First-principles data

AlSiP (space group P3m1) by rSCAN => volume per atom 20.5 Å3/atom
AgIr2Cu (space group P4/mmm) by DFT-PBEsol => volume per atom 14.1 Å3/atom